First-principles data

| Compound | Space group | Case | Functional | Remark | Pair binding energy (positive when binding is favorable) [eV] |
|---|---|---|---|---|---|
| Cu | Fm-3m | Ag-B pair (Ag on Cu's site and interstitial B), 108-site supercell, 4.07 Å apart, sharing 1 host neighbour, B beside 6 Cu | RPBE on rescaled r²SCAN geometries | not checked against measurements; the lone B has another site of nearly the same energy | 0.008 |
| Ru | P63/mmc, hexagonal | Al-Ti complex formed by replacing two Ru atoms with one Al and one Ti, 96-site supercell, 3.77 Å apart, on lattice sites 3.79 Å apart, sharing 4 host neighbours | RPBE on rescaled r²SCAN geometries | the same calculation in r2SCAN missed its lab check on indium's pairs in Cu and Ag | -0.034 |
| Rh | Fm-3m, cubic | Ti_Rh-H_i pair, 108-site supercell, 3.31 Å apart, sharing 3 host neighbours, H beside 6 Rh | DFT-r2SCAN | not checked against measurements | 0.043 |
| Mo | Im-3m, cubic | F-S pair, with F off-centre on a vacant Mo site and S on the Mo site,, 108-site supercell, 5.00 Å apart, on lattice sites 4.46 Å apart, sharing no host neighbours, F beside 5 Mo | PBEsol on rescaled r²SCAN geometries | the same calculation in r2SCAN missed its lab check on indium's pairs in Cu and Ag; may include binding to the vacancy beside F | -0.016 |
| Al | Fm-3m, cubic | complex of substitutional Cu_Al with off-centre F_Al, 108-site supercell, 3.36 Å apart, on lattice sites 4.88 Å apart, sharing 2 host neighbours, F beside 3 Al | RPBE on rescaled r²SCAN geometries | the same calculation in r2SCAN missed its lab check on indium's pairs in Cu and Ag; may include binding to the vacancy beside F; may not be converged with the k-mesh | 0.004 |